{"formula": "Hf₀.₅Zr₀.₅O₂, tetragonal, S.G. P42/nmc", "case": "Hf₁₆Zr₁₆O₆₄ SQS supercell, one configuration, matched to the polar phase's (001) plane at 0% biaxial strain, own lowest-energy orientation", "xc": "r2SCAN+rVV10", "remark": "not checked against measurements", "shortest edge of the pseudocubic cell [Å]": 5.040, "middle edge of the pseudocubic cell [Å]": 5.063, "longest edge of the pseudocubic cell [Å]": 5.250}
{"formula": "dissociation of adsorbed SiH₄ into adsorbed SiH₃ and H on Cl-precovered Rh(111) (7.0 Cl atoms per nm²)", "case": "A = 1.01 nm²", "xc": "rev-vdW-DF2", "remark": "this method missed its lab check on clean surfaces' barriers; an adsorbed state may be short-lived", "reverse activation barrier from the separately adsorbed products [eV]": 0.16}
{"formula": "a-In₂O₃", "case": "O atom (bonded to 3 In; 2.60 Å from the defect) at interstitial H (charge -1; as H on metal; nearest metals In at 1.9 Å, In at 2.0 Å, In at 2.9 Å, In at 3.0 Å and In at 3.2 Å)", "xc": "HSE06 on r2SCAN geometries", "remark": "such values missed their lab check; a learned potential made the glass; usually not the lowest form at this charge", "quadrupole coupling C_Q of ¹⁷O [MHz]": 5.70}
{"formula": "polar Pca2₁ phase of ZrO₂ with 6.25 cat.% Sc and compensating vacancies on 1.56% of O sites", "case": "Zr₃₀Sc₂O₆₃ SQS (one configuration), (001) film strained biaxially by -3%, collective polarization reversal, anions crossing the cation planes, Pbcm-mediated", "xc": "DFT (LDA)", "remark": "the same calculation in r2SCAN+rVV10 missed its lab check; real films switch at far lower fields", "intrinsic coercive field from the path's steepest slope (forward) [MV/cm]": 17.4, "intrinsic coercive field from the path's steepest slope (backward) [MV/cm]": 18.3}
{"formula": "amorphous SiO2 with 4.1 F per nm²", "case": "etch step (*O)2SiF2 + COF2(g) → (*O)SiF3 + *OCOF (COF2 breaking the Si-O back bond), at the Si that starts bonded to F at 1.56, F at 1.58, O at 1.60 and O at 1.61 Å, whose 1.61 Å bond breaks, 1.45 nm² cell", "xc": "transition-state theory on RPBE//r2SCAN+rVV10", "remark": "r2SCAN+rVV10 missed its lab check on barriers; one patch of a glass that a learned potential made; one site of one small amorphous model; the surface is metastable, as it has a lower form", "log10 of the rate of crossing the barrier in s⁻¹ (from the gas at 1 Torr, per free site, 25 °C)": -39.2, "log10 of the rate of crossing the barrier in s⁻¹ (from the gas at 1 Torr, per free site, 250 °C)": -22.1, "log10 of the rate of crossing the barrier in s⁻¹ (from the gas at 1 Torr, per free site, 600 °C)": -12.8}
{"formula": "Σ = 3 (221̄)_1/(001)_2 asymmetrical [11̄0] tilt boundary in b.c.c. niobium", "xc": "LAK + Landauer transport", "remark": "the same calculation in r2SCAN missed its lab check", "specific resistance [fΩ m²]": 0.530, "mean electron reflection probability (incident from the (22-1) grain) [%]": 49.1, "mean electron reflection probability (incident from the (001) grain) [%]": 50.6, "Landauer conductance per area [×10¹⁵ S/m²]": 0.9402}
{"formula": "electron attachment to an isolated Si(CF₃)F molecule with dissociation into neutral SiF and the CF₃⁻ anion", "xc": "r2SCAN-D4//ωB97X-D3(BJ)", "remark": "not checked against measurements", "thermochemical threshold energy at 0 K [eV]": 1.26}
{"formula": "gaseous NBr3⁻", "case": "doublet, anion of: nitrogen tribromide", "xc": "ωB97X-D3(BJ)", "harmonic wavenumber (mode 1 of 6 in ascending order) [cm-1]": 64, "harmonic wavenumber (mode 2 of 6 in ascending order) [cm-1]": 87, "harmonic wavenumber (mode 3 of 6 in ascending order) [cm-1]": 182, "harmonic wavenumber (mode 4 of 6 in ascending order) [cm-1]": 213, "harmonic wavenumber (mode 5 of 6 in ascending order) [cm-1]": 550, "harmonic wavenumber (mode 6 of 6 in ascending order) [cm-1]": 637}